Simulation summary

DD-PBE0 run on O-site vacancy in 3:1 In:Ga amorphous oxide (cation atomic ratio), Δμ = 0 relative to ½O2, E_F = CBM, sample 4 with 180 atoms (remark: a learned potential made the glass; not checked against measurements) finished: lowest defect formation energy over all sites, charge state +2 = 2.01 eV, lowest defect formation energy over all sites, charge state 0 = 2.14 eV
HISS run on H_i defect in amorphous In-Zn oxide, cation ratio In:Zn = 1:5, Δμ = 0 relative to ½H2, E_F = CBM, sample 6 with 150 atoms (remark: a learned potential made the glass; not checked against measurements; includes a lasting rearrangement of the glass) finished: minimum formation energy across sites in the -1 charge state (O–H configuration with two electrons trapped nearby) = 0.40 eV
HSE06 hybrid DFT run on interstitial H in amorphous Ga-Zn oxide (Ga:Zn = 2:1), 168-atom sample no. 4, Fermi level at the conduction band minimum, against ½H2 (remark: a learned potential made the glass; not checked against measurements; includes a lasting rearrangement of the glass) finished: minimum formation energy across sites in the -1 charge state (O–H configuration with two electrons trapped nearby) = 0.03 eV
r2SCAN meta-GGA run on interstitial H in amorphous InGaZnO4 (cooled at 3 K/ps), 168-atom sample no. 3, Fermi level at the conduction band minimum, against ½H2 (remark: a learned potential made the glass; not checked against measurements; the trap may ionise in a larger cell) finished: minimum formation energy across sites in the -1 charge state (O–H configuration with two electrons trapped nearby) = 0.58 eV
HSE06 (relaxed in HSE06) run on an O vacancy in amorphous Ga-Zn oxide (Ga:Zn = 1:2), 156-atom sample no. 6, Fermi level at the conduction band minimum, against ½O2 (remark: a learned potential made the glass; not checked against measurements; corrected for the glass's own relaxation) finished: lowest defect formation energy over all sites, charge state 0 = 2.78 eV
HSE06 (relaxed in HSE06) run on hydrogen interstitial defect in amorphous In-Ga-Zn oxide of metal composition In:Ga:Zn = 2:1:3, Δμ = 0 relative to ½H2, E_F = CBM, sample 2 with 162 atoms (remark: a learned potential made the glass; not checked against measurements) finished: lowest defect formation energy over all sites, charge state +1 = -1.25 eV, most-stable-site formation energy (charge -1, only hydridic H counted at -1) = 0.63 eV
HISS run on oxygen vacancy (V_O) in amorphous indium gallium zinc oxide with In:Ga:Zn = 1:2:1, Δμ = 0 relative to ½O2, E_F = CBM, sample 4 with 171 atoms (remark: a learned potential made the glass; not checked against measurements) finished: lowest defect formation energy over all sites, charge state +2 = 3.08 eV, lowest defect formation energy over all sites, charge state 0 = 3.33 eV
DD-PBE0 run on oxygen vacancy (V_O) in amorphous indium gallium zinc oxide with In:Ga:Zn = 4:2:3, sample mean, E_F at the conduction-band edge, referenced to ½O2 (remark: a learned potential made the glass; not checked against measurements) finished: lowest defect formation energy over all sites, charge state +2 = 2.59 eV, lowest defect formation energy over all sites, charge state 0 = 2.44 eV
HSE06 (relaxed in HSE06) run on hydrogen interstitial defect in amorphous In-Ga-Zn oxide of metal composition In:Ga:Zn = 1:3:2, Δμ = 0 relative to ½H2, E_F = CBM, sample 7 with 168 atoms (remark: a learned potential made the glass; not checked against measurements) finished: lowest defect formation energy over all sites, charge state +1 = -0.46 eV, most-stable-site formation energy (charge -1, only hydridic H counted at -1) = 0.27 eV, minimum formation energy across sites in the -1 charge state (O–H configuration with two electrons trapped nearby) = -0.23 eV
r2SCAN meta-GGA run on H_i defect in amorphous Ga-Zn oxide, cation ratio Ga:Zn = 1:1, Δμ = 0 relative to ½H2, E_F = CBM, sample 1 with 162 atoms (remark: a learned potential made the glass; not checked against measurements) finished: lowest defect formation energy over all sites, charge state +1 = -0.62 eV, most-stable-site formation energy (charge -1, only hydridic H counted at -1) = 0.10 eV
r2SCAN meta-GGA run on interstitial H in amorphous In-Ga oxide (In:Ga = 2:1), 180-atom sample no. 2, Fermi level at the conduction band minimum, against ½H2 (remark: a learned potential made the glass; not checked against measurements) finished: lowest defect formation energy over all sites, charge state +1 = -1.26 eV, most-stable-site formation energy (charge -1, only hydridic H counted at -1) = 1.30 eV
DD-PBE0 run on oxygen vacancy (V_O) in amorphous indium gallium zinc oxide with In:Ga:Zn = 3:1:2, Δμ = 0 relative to ½O2, E_F = CBM, sample 1 with 168 atoms (remark: a learned potential made the glass; not checked against measurements; corrected for the glass's own relaxation) finished: lowest defect formation energy over all sites, charge state +2 = 1.82 eV
HISS run on O-site vacancy in 1:5 In:Ga amorphous oxide (cation atomic ratio), sample mean, E_F at the conduction-band edge, referenced to ½O2 (remark: a learned potential made the glass; not checked against measurements) finished: lowest defect formation energy over all sites, charge state +2 = 3.75 eV, lowest defect formation energy over all sites, charge state 0 = 3.08 eV
HSE06 hybrid DFT run on H_i in a-In2O3, Δμ = 0 relative to ½H2, E_F = CBM, sample 2 with 180 atoms (remark: a learned potential made the glass; not checked against measurements; includes a lasting rearrangement of the glass) finished: minimum formation energy across sites in the -1 charge state (O–H configuration with two electrons trapped nearby) = 0.61 eV
r2SCAN meta-GGA run on O-site vacancy in 1:2 In:Ga amorphous oxide (cation atomic ratio), Δμ = 0 relative to ½O2, E_F = CBM, sample 7 with 180 atoms (remark: a learned potential made the glass; not checked against measurements) finished: lowest defect formation energy over all sites, charge state +2 = 1.98 eV, lowest defect formation energy over all sites, charge state 0 = 2.57 eV
HISS run on hydrogen interstitial defect in amorphous In-Ga-Zn oxide of metal composition In:Ga:Zn = 2:3:1, Δμ = 0 relative to ½H2, E_F = CBM, sample 4 with 174 atoms (remark: a learned potential made the glass; not checked against measurements; includes a lasting rearrangement of the glass) finished: minimum formation energy across sites in the -1 charge state (O–H configuration with two electrons trapped nearby) = -0.24 eV
HSE06 hybrid DFT run on an O vacancy in amorphous In-Ga-Zn oxide (In:Ga:Zn = 10:1:1), 177-atom sample no. 3, Fermi level at the conduction band minimum, against ½O2 (remark: a learned potential made the glass; not checked against measurements; corrected for the glass's own relaxation) finished: lowest defect formation energy over all sites, charge state +2 = 0.76 eV
HSE06 hybrid DFT run on oxygen vacancy (V_O) in amorphous indium gallium zinc oxide with In:Ga:Zn = 1:3:6, Δμ = 0 relative to ½O2, E_F = CBM, sample 1 with 154 atoms (remark: a learned potential made the glass; not checked against measurements) finished: lowest defect formation energy over all sites, charge state +2 = 2.81 eV, lowest defect formation energy over all sites, charge state 0 = 2.51 eV
HSE06 (relaxed in HSE06) run on hydrogen interstitial defect in amorphous In-Ga-Zn oxide of metal composition In:Ga:Zn = 4:1:1, Δμ = 0 relative to ½H2, E_F = CBM, sample 6 with 174 atoms (remark: a learned potential made the glass; not checked against measurements; includes a lasting rearrangement of the glass) finished: minimum formation energy across sites in the -1 charge state (O–H configuration with two electrons trapped nearby) = -0.66 eV
r2SCAN meta-GGA run on hydrogen interstitial defect in amorphous In-Ga-Zn oxide of metal composition In:Ga:Zn = 2:2:1, Δμ = 0 relative to ½H2, E_F = CBM, sample 2 with 168 atoms (remark: a learned potential made the glass; not checked against measurements) finished: lowest defect formation energy over all sites, charge state +1 = -1.41 eV, most-stable-site formation energy (charge -1, only hydridic H counted at -1) = 0.38 eV, minimum formation energy across sites in the -1 charge state (O–H configuration with two electrons trapped nearby) = 0.16 eV
HSE06 hybrid DFT run on hydrogen interstitial defect in amorphous In-Ga-Zn oxide of metal composition In:Ga:Zn = 3:2:1, Δμ = 0 relative to ½H2, E_F = CBM, sample 6 with 174 atoms (remark: a learned potential made the glass; not checked against measurements) finished: lowest defect formation energy over all sites, charge state +1 = -1.23 eV, most-stable-site formation energy (charge -1, only hydridic H counted at -1) = 0.83 eV, minimum formation energy across sites in the -1 charge state (O–H configuration with two electrons trapped nearby) = 0.12 eV
DD-PBE0 run on O-site vacancy in 2:1 In:Zn amorphous oxide (cation atomic ratio), Δμ = 0 relative to ½O2, E_F = CBM, sample 5 with 168 atoms (remark: a learned potential made the glass; not checked against measurements) finished: lowest defect formation energy over all sites, charge state 0 = 2.29 eV